Computed values

monoclinic EuSnF7 (europium tin fluoride) (P21), 151Eu Mössbauer effect | DFT-r2SCAN | isomer shift against EuF3 (Eu): 1.8 mm/s
tetragonal Eu-Au-Al compound EuAuAl6 (P4/mmm), 151Eu Mössbauer effect | DFT-r2SCAN | isomer shift against EuF3 (Eu): -9.9 mm/s | quadrupole coupling (Eu): 8.86 mm/s | field gradient Vzz (Eu): 7.05 ×10²¹ V/m² | field gradient's asymmetry (Eu): 0.00
monoclinic BaEu2F8 (barium europium fluoride) (C2/m), 151Eu Mössbauer effect | DFT-r2SCAN | isomer shift against EuF3 (Eu): 2.0 mm/s
rhombohedral Eu2O12S3 (R-3c), 151Eu Mössbauer effect | DFT-r2SCAN | isomer shift against EuF3 (Eu): 1.0 mm/s
orthorhombic Eu-Pt-Sn compound EuPtSn (Pnma), 151Eu Mössbauer effect | DFT-r2SCAN | isomer shift against EuF3 (Eu): -7.5 mm/s | quadrupole coupling (Eu): 7.99 mm/s | field gradient Vzz (Eu): 6.35 ×10²¹ V/m² | field gradient's asymmetry (Eu): 0.27
hexagonal EuRh3B2 (europium rhodium boride) (P6/mmm), 151Eu Mössbauer effect | DFT-r2SCAN | isomer shift against EuF3 (Eu): -6.0 mm/s | quadrupole coupling (Eu): 44.26 mm/s | field gradient Vzz (Eu): 35.2 ×10²¹ V/m² | field gradient's asymmetry (Eu): 0.00
Tl2EuCl8 (P2/c), 151Eu Mössbauer spectrum | r²SCAN+rVV10 | isomer shift against EuF3 (Eu): -9.6 mm/s | quadrupole coupling (Eu): -5.31 mm/s | field gradient Vzz (Eu): -4.23 ×10²¹ V/m² | field gradient's asymmetry (Eu): 0.64
orthorhombic B2Eu2GeO8 (Pbcn), 151Eu Mössbauer effect | DFT-r2SCAN | isomer shift against EuF3 (Eu): 1.1 mm/s